Calculated properties

[r2SCAN] HfZrNi (Ima2): ρ × λ (worst axis) = 21.8 ×10⁻¹⁶ Ω m²
[r2SCAN] orthorhombic P₂SY₃ (Immm): ρ × λ (worst axis) = 24.0 ×10⁻¹⁶ Ω m²